Computed values

Formula & Space group & System & Functional & Result \\
\hline
Cd$_4$Se$_3$O & P$\bar{4}$3m, #215 & - & PET-OMat-S (machine-learned potential) & bulk modulus 52 GPa \\
LiZn$_2$GaAl & I$\bar{4}$m2, #119 & - & DFT-PBEsol & calculated band gap 0.00 eV \\
MgZnIn & P$\bar{6}$2m, #189 & on the lattice of MgZnAl & DFT (r2SCAN) & resistivity from phonons at 300 K (in the basal plane) 9.546 μΩ cm; resistivity from phonons at 300 K (along c) 8.125 μΩ cm; electron-phonon coupling constant λ 0.393; electrons' mean free path at 300 K 12.96 nm \\
TlHgInCl6 & P312 & - & DFT-PBEsol & calculated smallest direct gap 2.737 eV \\
RuCuAl$_2$ & Cmmm, #65 & - & DFT-PBEsol & bulk modulus 175 GPa \\
Rh$_2$ZnIn & P4/mmm, #123 & -2% biaxial strain in the (110) plane & DFT (r2SCAN) & lowest optical phonon at the zone centre (negative if imaginary) 126.3 cm⁻¹ \\
Y$_3$Co$_2$Ga & P4/mmm, #123 & -1.5% biaxial strain in the (001) plane & hybrid DFT (HSE06) & volume 21.1 Å³/atom \\
Hf$_3$SnO$_8$ & P$\bar{4}$3m, #215 & - & DFT-PBEsol & calculated band gap 3.92 eV \\